First-principles data

WPd12In3 (P4/mmm, #123), neutral Pd vacancy defect (site 2 of 5), 32-atom cell by rev-vdW-DF2 => DOS within ~0.4 eV of E_F 0.503 states/eV per atom
NiTe (nickel(II) telluride) (R3m, #160) by r2SCAN+SOC => DOS within ~0.4 eV of E_F 0.526 states/eV per atom
TaV2Ir3Rh3Co3 (P-1, #2) by DFT-HSE06 => DOS within ~0.4 eV of E_F 0.368 states/eV per atom, mixing enthalpy with respect to Pmmm VIrRhCo and Pmmm TaIrRhCo 15.94 meV per atom
ZrVN2 (I4_1/amd, #141), vanadium-site Co, 1 in 8 by DFT-HSE06 (remark: not the ground state) => DOS within ~0.4 eV of E_F 0.213 states/eV per atom, spin polarization near the Fermi level 21.56 %, cell spin magnetic moment 18.11 Bohr magnetons, maximum local spin moment 2.154 Bohr magnetons
HfTa2SnSe8 (P2/m, #10), neutral antisite Ta on the Se sublattice (next to 1 Sn and 2 Ta), 36-atom cell by HISS => DOS within ~0.4 eV of E_F 0.164 states/eV per atom
Ni2CoIn2 (P-3m1, #164) by SOGGA11 => DOS within ~0.4 eV of E_F 1.170 states/eV per atom, spin polarization near the Fermi level -51.42 %, maximum local spin moment 1.631 Bohr magnetons
Ba2SrPd4Bi3 (C222, #21) by DFT-HSE06 => DOS within ~0.4 eV of E_F 0.374 states/eV per atom
CaZn2GaAl (I-4m2), In substituting for Zn, 1 in 10 by DFT-r2SCAN => DOS within ~0.4 eV of E_F 0.304 states/eV per atom
Ir2Co (C2/m, #12), Co-site Mn, 25% Mn by r2SCAN-L => DOS within ~0.4 eV of E_F 1.128 states/eV per atom, spin polarization near the Fermi level 5.77 %, cell spin magnetic moment 7.6 Bohr magnetons, maximum local spin moment 2.749 Bohr magnetons
Sb4Se3 (C2/m, #12) by r2SCAN+D3(BJ) => DOS within ~0.4 eV of E_F 0.113 states/eV per atom
Zr2MoB6 (P6/mmm, #191) by SCAN+rVV10 => DOS within ~0.4 eV of E_F 0.328 states/eV per atom
Co4GaGe3 (R3, #146), Co-site Pd (next to 6 Co, 1 Ga and 6 Ge), 1 in 16 by DFT-PBEsol => DOS within ~0.4 eV of E_F 0.695 states/eV per atom, spin polarization near the Fermi level -18.58 %, cell spin magnetic moment 2.824 Bohr magnetons, maximum local spin moment 0.228 Bohr magnetons
Hf4Zr3C2N5 (I4mm), P substituting for N (site 5 of 5), 20% P by DFT-r2SCAN => DOS within ~0.4 eV of E_F 0.276 states/eV per atom
Heusler NbCo2Al, Nb-site Sb, 1 in 8 by DFT-PBEsol => DOS within ~0.4 eV of E_F 0.643 states/eV per atom, spin polarization near the Fermi level -3.77 %, cell spin magnetic moment 15.06 Bohr magnetons, maximum local spin moment 1.018 Bohr magnetons
CoPd5HfGe4 (Amm2, #38) by rMS-RPBEl => DOS within ~0.4 eV of E_F 0.443 states/eV per atom
Ca2CuO3 (dicalcium cuprate) (Immm, #71), Cu-site Se, 1 in 5 by r2SCAN+D3(BJ) => DOS within ~0.4 eV of E_F 0.111 states/eV per atom